DFT results

- Y₆PdCu₅ intermetallic (space group #65): DFT (PBEsol) (remark: without LO-TO splitting) maximum zone-center phonon frequency (no LO-TO splitting) 175 cm^-1
- Au2AgInSb (space group P3m1): HSE06 hybrid DFT calculated bandgap energy 0.00 eV
- Ba3NF3 (space group P21/m), (010) surface, 4.0 Å film: r2SCAN meta-GGA ionisation energy 2.26 eV
- CsRb₂MgBr₅ (cesium rubidium magnesium bromide) (space group #71), (100) slab, 7.9 Å film: DFT-LDA (remark: doubtful: it includes the strain energy of another functional's geometry) surface formation energy 0.24 J m⁻²
- chromium monogermanide, (10-10) surface slab, about 12 Å thick: r2SCAN meta-GGA calculated bandgap energy 0.00 eV
- Hf4ZrC5 (space group I4/m), (001) surface, 9.2 Å film: r2SCAN meta-GGA (remark: doubtful) work function 3.89 eV
- HfV₆Ge₆ (hafnium vanadium germanide) (space group #191): rVV10 calculated ε(lowest unoccupied) − ε(highest occupied) 0.000 eV
- BeZnTe₂ (beryllium zinc telluride) (space group #156), (11-20) slab, 6.2 Å film: r2SCAN+rVV10 calculated bandgap energy 2.13 eV
- Au₄Cu intermetallic (space group #139), (101) slab, 11.3 Å film: DFT (PBEsol) near-Fermi-level density of states (DOS, window half-width ≈ 0.2 eV) 0.302 states/eV per atom
- ScAlGe (space group I4/mmm), (001) surface, 13.7 Å film: DFT (PBEsol) surface formation energy 0.99 J m⁻²
- Be₂SSe (space group #122), antimony on the sulfur site, 1 in 8: DFT-LDA calculated maximum bandgap in the neighbourhood of the Fermi energy 1.148 eV, calculated ε(lowest unoccupied) − ε(highest occupied) 0.000 eV
- tantalum(IV) sulfide (space group #166), bromine on the sulfur site (site 2 of 2), 1 in 16: rVV10 near-Fermi-level density of states (DOS, window half-width ≈ 0.4 eV) 0.498 states/eV per atom
- Ag₂Cu₇ intermetallic (space group #139): SOGGA near-Fermi-level density of states (DOS, window half-width ≈ 0.2 eV) 0.305 states/eV per atom
- TaNb₂ intermetallic (space group #139): HISS+SOC calculated bandgap energy 0.00 eV
- PtAuGa2 (space group P-3m1), Cu substituting for Au, 1 in 9: r2SCAN meta-GGA lattice parameter a 3.912 Å, unit cell dimension c 5.361 Å, mean dopant–neighbour distance over the 8 closest atoms 2.612 Å, volume change per atom -0.944 %
- Sc3IrGa2Al3 (space group P-62m): HSE06 hybrid DFT near-Fermi-level density of states (DOS, window half-width ≈ 0.2 eV) 0.274 states/eV per atom
- CuMn₂InSe₄ (copper manganese indium selenide) (space group #121): DFT-LDA maximum local spin moment 4.383 μB
- HfTiO4 (space group Pnc2), neutral Ti vacancy, 24-atom cell, from the pure elements: MS1 (remark: doubtful: it includes the strain energy of another functional's geometry) energy of formation 15.27 eV
- Mg₅ZnGa₂ intermetallic (space group #194), gold on the magnesium site (4-fold site), 1 in 30: r2SCAN meta-GGA near-Fermi-level density of states (DOS, window half-width ≈ 0.4 eV) 0.260 states/eV per atom
- Ag₃Zn₃Ga₂ intermetallic (space group #12): DFT (PBEsol) (remark: without LO-TO splitting) maximum zone-center phonon frequency (no LO-TO splitting) 218 cm^-1
- antimony sulfide (space group #11), two-dimensional (2D) nanosheet, 2 layers: r2SCAN+D3(BJ) ionisation energy 5.23 eV
- Sn₂BaF₅I (space group #51), chlorine on the fluorine site (site 3 of 3), 1 in 20: DFT (PBEsol) energy of substitution 2.41 eV
- LaNi9In2 (space group P4/mbm), (100) surface, 12.3 Å film: DFT (PBEsol) magnetic moment per atom 0.17 μ_B/atom
- CoPt5Ni6 (space group Immm): r2SCAN meta-GGA magnetic moment per atom 0.74 μ_B/atom